Calculated properties

Q: What does rVV10 give for a substitutional Br impurity at the Te site (BrTe) in ordered PtSe₁.₅Te₀.₅ (Pm) (1 of 4 replaced)?
A: The electronic density of states near the Fermi level (within about 0.4 eV) is 0.383 states/eV per atom.

Q: What does GGA-PBEsol give for a substitutional Pb impurity at the Al site (PbAl) in chalcopyrite AgAlSe₂ (1 of 10 replaced)?
A: The ΔE_sub is 2.09 eV.

Task: estimate the r²SCAN result for a substitutional Si impurity at the Li site (SiLi) in ferroelectric LiNbO₃ (R3c) (1 of 8 replaced) (remark: doubtful).
Answer: ΔE_sub 2.82 eV

Task: estimate the HSE12s result for S₄Se₄U₃Zr (Pm).
Answer: max. atomic spin moment ms 1.881 μB

Task: estimate the MACE-MPA-0 (machine-learned potential) result for Ba₂HIO(100) (C2/m) (film thickness 12.2 Å).
Answer: surface energy σ 0.30 J/m2

Task: estimate the DD-PBE0 result for neutral Li on the Cd site (LiCd) (site 3 of 3) in Cd₃LiO₄Rb (Cm) (27-atom supercell).
Answer: theoretical width of the largest electronic gap close to EF 1.402 eV, theoretical electronic gap between occupied and empty levels 1.344 eV, net magnetic moment of the simulation cell (spin only) 1 μB and max. atomic spin moment ms 0.613 μB

Task: estimate the PET-OMat-S (machine-learned potential) result for Pt₃S₅Te (Cm) (remark: doubtful: it includes the strain energy of another functional's geometry).
Answer: E_form -0.34 eV atom⁻¹

Task: estimate the r²SCAN result for a (001) film of CoNi2 (about 10 Å thick, with Si for the outermost Ni) (remark: doubtful).
Answer: vacuum work function 4.64 eV